First-principles data

fluorite CaF2, interstitial Ga atom, in the lowest form on its migration path / DFT (PBEsol) (remark: depends on the cell's size; not checked against measurements) / relaxation volume (charge +3, Fermi level at the valence band top) 32.7 Å³ / relaxation volume (charge +3, Fermi level at the conduction band bottom) 65.2 Å³
Si(100)-2×1 surface saturated with H–Si–Si–OH dimers, all oriented the same way within a row, Ti atom (in C4H12O4Ti; bonded to 4 O, and to O of the surface) of reacted Ti(OMe)4 (turned into C4H13O5Ti (with OH from the slab, on Si)), coverage 0.85 per nm² / r2SCAN on r2SCAN+rVV10 geometries (remark: the surface is metastable, as it has a lower form; other products may be lower) / Bader charge of Ti (ground state) 2.26 e
AlN, Mg–vacancy defect pair (Mg_Al–Vac_Al), charge -1, spin 3/2, about Cs symmetry, nucleus: Mg with 4 N at 2.00 to 2.03 Å, part of the defect, 2.02 Å from the atom with the most spin / r2SCAN on HSE06 geometries (remark: the sign means little, as η is near 1) / quadrupole coupling eQVzz/h of ²⁵Mg -3.91 MHz
amorphous 1:2:1 indium-gallium-zinc oxide, O atom (neighbours Ga at 1.85 Å (which has 4 O), Ga at 1.90 Å (5 O), Ga at 2.05 Å (5 O)), defect-free, quenched sample 8, 1 eV broadening, energy scale calibrated to ZnO's measured peak / r2SCAN with half a core hole (remark: not checked against measurements; a learned potential made the glass) / peak cross-section of the O K-edge absorption (1st of 3 peaks) 1.20 Mb / peak cross-section of the O K-edge absorption (2nd of 3 peaks) 0.88 Mb / peak cross-section of the O K-edge absorption (3rd of 3 peaks) 0.56 Mb
aqueous conversion of [Pb(C6H6O7)(H2O)5] (distorted pentagonal pyramidal, singlet, ligand bound by 1 carboxyl O, protonated at alcohol O and carboxyl O) to [Pb(C6H6O7)(H2O)3] (square pyramidal, singlet, ligand bound by 1 alcohol OH and 1 carboxyl O, protonated at carboxyl O and coordinated alcohol O), balanced by liquid water; ligand, in any protonation state: citrate / LC-ωPBE-D3(BJ)/SMD//B3LYP-D4 with no outer waters (remark: not checked against measurements) / standard Gibbs energy change at 25 °C -17.4 kJ/mol
a-SnO2, reaction Sn-O + H2O → Sn-OH + H-O of one molecule with one Sn-O bond, at one 2.05 Å bond picked for a low transition state, with the attacked Sn bonded to 5 O, and the leaving O to 3 Sn at angles of 106° and 126° to the bond / PBE0-D3(BJ) on r2SCAN+rVV10 geometries (remark: not checked against measurements; a learned potential made the glass; other bonds change too; the search is unsure in glasses with a metal) / energy of the molecule beside the bond before it reacts (relative to the free gas and the empty glass) -0.83 eV
c-BN, interstitial vanadium atom, in the lowest form on its migration path / HSE06 hybrid DFT (remark: a rival form or path lies close; not checked against measurements) / lowest principal value of the elastic dipole (positive if it expands the crystal) (charge +2, Fermi level at the valence band top) 32.3 eV / middle principal value of the elastic dipole (positive if it expands the crystal) (charge +2, Fermi level at the valence band top) 54.5 eV / highest principal value of the elastic dipole (positive if it expands the crystal) (charge +2, Fermi level at the valence band top) 54.5 eV
shorted FeCAP made of (111)-oriented Pca21 HfO2 and Ru(0001) electrodes, 6 cation planes thick, hcp Ru strained to fit the film, abrupt single-domain model, polarization counted from cubic fluorite, with 1/2 O removed for each outermost cation at its top interface, polarized away from the top interface / r2SCAN+rVV10 (remark: not checked against measurements) / out-of-plane electric field in the film (negative if it opposes the polarization) 2.6 MV/cm
NiAl (Pm-3m), Zr migration by the vacancy mechanism, starting from Zr on Ni's site and a vacancy of Ni, whose lowest pair has Zr moved to Al's site / PBEsol on r2SCAN geometries (remark: not checked against measurements; an upper bound; activation energies built on it missed their lab check) / migration barrier (in all three dimensions) 2.57 eV / top of the highest hop in which the guest moves (above the lowest guest-vacancy pair) 0.94 eV
amorphous gallium-zinc oxide (2:1 Ga:Zn), O atom (neighbours Ga at 1.81 Å (which has 4 O), Ga at 1.91 Å (5 O), Zn at 1.99 Å (4 O)), defect-free, quenched sample 4 / r2SCAN ΔSCF (remark: not checked against measurements; a learned potential made the glass) / core-level O 1s binding-energy shift (relative to its element's mean in the defect-free film) -0.20 eV
(001)-oriented polar orthorhombic Hf0.5Zr0.5O2 (space group Pca2_1) between short-circuited titanium-terminated TiN(111) electrodes, 8 cation planes thick, ordered alloy, rock-salt TiN strained to fit the film, abrupt single-domain model, polarization counted from cubic fluorite, with 1/2 H added for each outermost cation at its top interface, polarized toward the top interface / PBEsol with a finer k-mesh on r2SCAN+rVV10 geometries (remark: not checked against measurements; the reference film became distorted at an interface; includes any change in the interface's reconstruction) / energy change from the stoichiometric interface (relative to H2 at 0 K, uncorrected) -0.55 eV per H added
rock-salt GaN co-doped with 12.5 at.% Mg and 4.17 at.% Mo (cation basis), stress-free, one quasi-random Ga40Mg6Mo2N48 cell / r2SCAN+rVV10 / mean Bader charge of Ga 1.74 e / mean Bader charge of Mg 1.72 e / mean Bader charge of Mo 2.33 e / mean Bader charge of N -1.76 e
CH3C(CH3)CH3* dissociation to CH3C(CH2)CH3* + H* over Si-precovered, Si-terminated tetragonal WSi2(112) (14.5 adatoms/nm²), 1.24 nm² cell / r2SCAN+rVV10//rev-vdW-DF2 (remark: the same calculation in rev-vdW-DF2 missed its lab check on clean surfaces' barriers; the surface itself rearranges; an adsorbed state may be short-lived; the layer rearranges into a lower form than its reference; the search may have missed a lower arrangement of the layer) / reverse activation barrier from the separately adsorbed products 2.48 eV
gaseous Si(OH)(OtBu)3, name: tris(tert-butoxy)(hydroxy)silane / binary-encounter-Bethe (BEB) theory on G0W0 levels//ωB97X-D3(BJ) (remark: not checked against measurements) / electron-impact ionization rate coefficient (Maxwellian electrons, kT = 2 eV) 6.5e-16 m³/s / electron-impact ionization rate coefficient (Maxwellian electrons, kT = 3 eV) 6.5e-15 m³/s / electron-impact ionization rate coefficient (Maxwellian electrons, kT = 5 eV) 4.9e-14 m³/s / electron-impact ionization rate coefficient (Maxwellian electrons, kT = 10 eV) 2.8e-13 m³/s
Hf0.75Zr0.25O2:Si (Pca2₁, Si on 6.25% of cation sites), stress-free, one quasi-random Hf23Zr7Si2O64 cell, single domain, axis 1 the long one and 3 along the polarization as counted from fluorite / HSE06 hybrid DFT (remark: not checked against measurements) / elastic constant C11 205 GPa / elastic constant C22 386 GPa / elastic constant C33 352 GPa / elastic constant C23 126 GPa / elastic constant C13 26 GPa / elastic constant C12 98 GPa
Co(acac)2(g) + HI(g) → Co(acac)I(g) + Hacac(g), Hacac: acetylacetone (enol), acac: acetylacetonate / PW6B95-D3(BJ)//ωB97X-D3(BJ) (remark: the same calculation in ωB97M-V missed its lab check on activation energies; the saddle lies below the separated products) / activation enthalpy at 298 K (from separated reactants, quartet path) -4.4 kJ/mol
initially bare Al(111), then modified (added H: 14.5 per nm²), recoil ejection of AlH from the surface, kick along the outward normal to the group AlH as a whole, which has 3 Al-H bonds to the surface and whose Al lies 1.58 Å below the highest atom, 0.83 nm² cell at 0 K, one trajectory after a recoil of 4.146 eV / r2SCAN molecular dynamics / gain in potential energy (at 9.99 fs) 0.49 eV / gain in potential energy (at 22.38 fs) 1.35 eV / gain in potential energy (at 36.94 fs) 2.06 eV / gain in potential energy (at 52.04 fs) 2.41 eV / gain in potential energy (at 69.55 fs) 2.88 eV / gain in potential energy (at 92.38 fs) 2.91 eV
Re4/Ta(110), unreacted with the surface / RPBE (remark: the same calculation in r2SCAN+rVV10 missed its lab check) / energy of the heaped or upright form less the flat-lying form 1.95 eV
the gas-phase oxidative addition Ir(Me-amd)(CO)2 + CH3CH2I → Ir(Me-amd)(C2H5)I(CO)2, Me-amd: N,N'-dimethylacetamidinate / PBE0-D3(BJ)//ωB97X-D3(BJ) (remark: the same calculation in ωB97M-V missed its lab check on transition metals' reaction enthalpies; the path may end in a higher isomer of the product) / reaction enthalpy at 298 K -100.6 kJ/mol
bare Ir(111), band of the umbrella of CH3 bonded to N (mixed with the antisymmetric deformation of CH3 bonded to Si; 2 modes per cell) at the reacting site before the step SiMe3* → SiMe2* + Me* (earlier: SiMe3(NMe2) dissociates at its bond to NMe2), 1.0 nm² cell / DFT (PBEsol) (remark: not checked against measurements) / infrared intensity (per cell, field normal to the surface) 6.0 km/mol
amorphous In-Zn oxide (In:Zn = 1:1), Zn atom (neighbours O at 1.92, 1.94 and 1.95 Å; H at 1.65 Å; nearest metal In at 2.90 Å; 1.65 Å from the defect) at an O vacancy holding one H (charge +1; as H on metal; the missing O was bonded to 3 In and 1 Zn; nearest metals Zn at 1.8 Å, In at 2.2 Å, In at 2.3 Å, In at 2.8 Å and In at 2.9 Å) / HSE06 on r2SCAN geometries (remark: such values missed their lab check; a learned potential made the glass) / quadrupole coupling C_Q of ⁶⁷Zn -12.3 MHz / field-gradient asymmetry η 0.52
fluorine-passivated Si0.5Ge0.5(100)-2×1 surface with a single F bonded to every dimer atom, etch step (*Ge)2(*GeF)SiF + F2(g) → (*Ge)(*GeF)SiF2 + *GeF (F2 breaking the Si-Ge back bond), at the Si that starts bonded to F at 1.59, Ge at 2.38, Ge at 2.38 and Ge at 2.46 Å, whose 2.38 Å bond breaks, 1.22 nm² cell / RPBE//r2SCAN+rVV10 (remark: not checked against measurements; one random arrangement of the alloy) / reaction energy (from the separated reactants to the product) -5.66 eV
MgZn3Se4 (No. 215), Pd substitutional on Zn, an ordered alloy, in the growth that favours it most, with chemical potentials relative to the elements of -0.17 eV for Pd and -1.09 eV for Zn / r2SCAN with HSE06 band edges (remark: not converged with the cell's size; not checked against measurements) / formation energy with Fermi level at valence band top (charge +2) 1.29 eV
amorphous indium-gallium oxide (3:1 In:Ga), O atom (bonded to 4 In; 2.47 Å from the defect) at an O vacancy holding one H (charge -1; as H on metal; the missing O was bonded to 3 In and 1 Ga; nearest metals In at 1.9 Å, In at 2.0 Å, Ga at 2.1 Å, In at 2.7 Å and Ga at 3.7 Å) / HSE06 on r2SCAN geometries (remark: such values missed their lab check; a learned potential made the glass; it may ionize in a larger cell; metals trap two of the electrons, and in HSE06 such forms are almost never as stable as charge +1) / quadrupole coupling C_Q of ¹⁷O -1.74 MHz